DFT results

When KScV2F10 (Pmma) is calculated with r2SCAN, the maximum site-projected spin moment is 1.860 μ_B.
We ran PET-OMat-S (machine-learned potential) on a 2D sheet of Hf₂Se₆Ti (+2% uniaxial strain along a shortest lattice vector, other dimensions held) and found that its strain energy is 3.119 meV atom⁻¹ and its 2D uniaxial stress σ (positive in tension) is 1.246 N/m.
We ran HSE06 on tetragonal I₂NaTl (P4/mmm) and found that its calculated minimum vertical band gap is 3.210 eV.
When rhombohedral PbSe₂Zn (R3̄m) (at 1 GPa) is calculated with PBEsol, the volume per atom is 22.6 Å³ per atom.